DFT results

formula, case, method, remark, log10[uptake rate on Cu(111) / uptake rate on Ta2O5] at 150 °C, log10[uptake rate on Cu(111) / uptake rate on Ta2O5] at 250 °C, log10[uptake rate on Cu(111) / uptake rate on Ta2O5] at 350 °C
Cu(111) (clean) vs. a-Ta2O5 (4.7 OH nm⁻²), "initial uptake of HfI4 with no inhibitor, precursor at 10 Pa", transition-state theory on optB88-vdW//r2SCAN+rVV10 (no better than guessing on published processes), "r2SCAN+rVV10 missed its lab check on sticking probabilities; first steps on ideal surfaces, not a film's selectivity; one patch of a glass that a learned potential made; the slab has a lower form; this approach missed its lab check on selectivity; uptake on Cu(111) may be too high; uptake on Ta2O5 may be too high", 0.0, 0.0, -0.8